Compound	Symmetry	System	Method	Result
BiCuNpO6	Cc	-	r2SCAN+U	mean Bader charge on bismuth atoms 2.11 e; mean Bader charge on copper atoms 1.24 e; mean Bader charge on neptunium atoms 2.91 e; mean Bader charge on oxygen atoms -1.04 e
Ra3Ni2H12	P-3m1	-	DFT-r2SCAN	mean Bader charge on radium atoms 1.48 e; mean Bader charge on nickel atoms 0.38 e; mean Bader charge on hydrogen atoms -0.43 e
intermetallic Ba2RhIrGa6	C2/m, no. 12	-	DFT-r2SCAN	real part of the dielectric function at 633 nm 9.7; imaginary part of the dielectric constant at a wavelength of 633 nm 25
WO(PO4)	C2/c, no. 15	-	r2SCAN+U shifted to the HSE06 gap	calculated absorption onset energy minus bandgap 0.33 eV; photon energy at which the direct absorption coefficient reaches 10 μm⁻¹ 3.44 eV; α at 589 nm (direct transitions only) 2.0 per μm; ideal solar cell efficiency for a 0.5 μm thick absorber with direct absorption only 18.9 %
Pd4As3Se5	R3, no. 146	-	DFT-r2SCAN	bulk modulus B 100 GPa
calcium copper rhodium oxide Ca2CuRhO6	P21/c, no. 14	-	DFT-r2SCAN	volume 11.1 A^3/atom
KBa2PaS5	Immm	-	DFT-r2SCAN	r2SCAN-calculated gap in the absence of spin-orbit effects 1.76 eV
InSe	C2/m	-	r2SCAN+rVV10	hole DOS effective mass 1.8 m0; valence-band effective DOS at 300 K 6.2e+19 cm⁻³; splitting of the top two valence bands 0.39 eV
yttrium iridium indium silicide Y2Ir5InSi2	P4/mbm, no. 127	-	DFT-r2SCAN	CIELAB lightness L* 79; color coordinate a* -2; colour coordinate b* 11; CIELAB chroma C* 11
zirconium nickel boride Zr2Ni21B6	Fm-3m, no. 225	-	DFT-r2SCAN	optical absorption per unit volume of a small spherical particle in water between 400 and 700 nm 15 μm²/μm³; optical absorption per unit volume of a small spherical particle in water between 700 and 1350 nm 5.2 μm²/μm³
yttrium scandium antimonide YSc4Sb5	Immm, no. 71	-	r2SCAN+rVV10	volume 26.1 A^3/atom
Dy3WO6(BO3)	P63, no. 173	-	DFT-r2SCAN	volume 11.8 A^3/atom
Sr4Bi3	I-43d	-	r2SCAN+rVV10	free-carrier plasma energy without interband screening 1.69 eV; lowest volume plasmon energy Ep 11.74 eV; absorptance averaged over the solar spectrum in the opaque limit 68 %; visible transmittance T_vis at a film thickness of 10 nm 51 %; average imaginary part of the interband relative permittivity (800–2500 nm) 8.5
Gd2Zn(SO4)2(TeO3)2	P-1, no. 2	-	DFT-r2SCAN	depth of the other spin channel's band edge below the valence band maximum 0.02 eV; spin splitting between the conduction band edges 0.19 eV
LaRu3Si2	P6/mmm	-	DFT-r2SCAN	average imaginary part of the interband relative permittivity (800–2500 nm) 26
AcNpO5	Immm	237Np Mössbauer spectrum	DFT-r2SCAN	Np IS vs. NpAl2 -83 mm/s; quadrupolar coupling constant at the Np nucleus 108.35 mm/s; electric field gradient Vzz at Np 55.4 ×10²¹ V/m²; electric field gradient asymmetry η at the neptunium nucleus 0.50